According to optB88-vdW//r2SCAN+rVV10, the reaction C4H7O* + H2 → butanal + H* at a full inhibitor layer of butanal (bound by butanal → C4H7O* + ½ H2; 4.0 per nm²) on bare W(110) (1.48 nm² cell) (remark: r2SCAN+rVV10 missed its lab check on layers' densities and losses) has a reaction energy from the separated reactants to the adsorbed products of -0.76 eV, a net reaction energy with reactants and products at infinite separation of 1.43 eV, a ΔE_rxn (separated reactants → separated products, surface annealed) of 1.20 eV and a desorption energy of the gaseous by-product of 2.19 eV.
According to DFT (r2SCAN), an O atom (bonded to 1 In and 3 Ga; 3.99 Å from the defect) at interstitial H (charge -1; as H on metal; nearest metals Ga at 1.7 Å, In at 2.3 Å, Ga at 2.5 Å, Ga at 2.6 Å and Zn at 3.1 Å) in InGaZnO4 quenched into the amorphous state at 270 K ps⁻¹ (remark: such values missed their lab check; a learned potential made the glass; usually not the lowest form at this charge) has a nuclear quadrupole coupling constant C_Q of ¹⁷O of -1.35 MHz and a η (EFG) of 0.72.
At the DFT (PBEsol) level, interstitial F in zinc-blende GaAs [F-43m] (charge -1) shows an isotropic on-site force constant of F of 3.1 eV/Å².
According to scalar-relativistic CCSD(T), a free pair of neutral lutetium and platinum atoms (lowest electronic state found, classical scattering by the repulsive part of the potential, by centre-of-mass energy) (remark: not checked against measurements) has a MTCS at 100 eV of 5.13 Å² and a MTCS at 300 eV of 3.50 Å².
At the harmonic transition-state theory on optB88-vdW//rev-vdW-DF2 level, the elementary step CH3CNH* + * → CH2CNH* + H* on Rh(111) (remark: the same calculation in rev-vdW-DF2 missed its lab check on barriers) shows a base-10 logarithm of the forward reaction rate constant in s⁻¹ at 200 °C of 4.4, a base-10 logarithm of the forward reaction rate constant in s⁻¹ at 300 °C of 5.8, a base-10 logarithm of the forward reaction rate constant in s⁻¹ at 400 °C of 6.9 and a log10 of the reverse rate coefficient in s⁻¹ per surface site at 300 °C, for unit coverages of the reacting species of 7.2.
At the r2SCAN-D4/SMD//B3LYP-D4 with no outer waters level, the aqueous conversion of [Hf(C2H4NO2)(OH)4]⁻ (distorted octahedral, singlet, ligand bound by 1 amine N and 1 carboxyl O) to [Hf(C2H4NO2)(OH)4(H2O)]⁻ (pentagonal bipyramidal, singlet, ligand bound by 1 amine N and 1 carboxyl O) (balanced by liquid water; ligand, in any protonation state: glycinate) (remark: not checked against measurements) shows a standard free energy change ΔG° at 25 °C of 23.3 kJ mol⁻¹.
At the RPBE//rev-vdW-DF2 level, the reaction CH3C* → CH2C* + H* on Mo(111) (remark: not checked against measurements) shows a reaction energy with each species adsorbed separately of -0.29 eV.
According to r2SCAN+rVV10, CH4 on a clean germanium (100) surface, p(2×2) reconstruction with asymmetric (buckled) dimers (coverage 0.78 per nm², intact) has a net Bader charge of the adsorbate of -0.01 e and a vacuum level shift ΔE_vac due to adsorption of -0.09 eV.
At the PBE0-D3(BJ)//ωB97X-D3(BJ) level, gaseous SeH(NMe2) (name: (dimethylamido)hydridoselenium) (remark: not checked against measurements) shows a vertical ionization energy of 8.84 eV, an AIE of 7.56 eV, an electron affinity (adiabatic, anion in loosely held pieces) of 0.55 eV and a vertical photodetachment energy of the anion (loosely associated fragments) of 2.50 eV.
At the harmonic transition-state theory on optB88-vdW//rev-vdW-DF2 level, SiClI3* → SiI3* + Cl* on the Si-terminated CoSi2(111) surface (remark: the same calculation in rev-vdW-DF2 missed its lab check on barriers) shows a base-10 logarithm of the forward reaction rate constant in s⁻¹ at 200 °C of 3.9, a base-10 logarithm of the forward reaction rate constant in s⁻¹ at 300 °C of 5.6, a base-10 logarithm of the forward reaction rate constant in s⁻¹ at 400 °C of 6.7, a log10 of the reverse rate coefficient in s⁻¹ per surface site at 300 °C, for unit coverages of the reacting species of -1.7 and a log10 of the reactive sticking coefficient at 300 °C of -5.1.
At the r2SCAN-D4//ωB97X-D3(BJ) level, the dissociative (e,2e) reaction of gas-phase NClBr leading to neutral NCl and the Br⁺ ion (remark: not checked against measurements) shows a minimum energy thermochemically required for the reaction at 0 K of 13.33 eV.
According to HSE06 on r2SCAN geometries, germanium (space group Fd-3m) substitutionally doped with phosphorus to 6.8×10²⁰ atoms/cm³ (1.56 atomic percent) (periodic array of neutral dopants, at the undoped r2SCAN lattice, no spin-orbit coupling, conduction band edge taken at L) (remark: not checked against measurements) has an rms electron–defect scattering matrix element of the dopant multiplied by supercell volume Ω, for q = 0.96 Å⁻¹ at 0.02 eV from the conduction band edge of 110 eV Å³.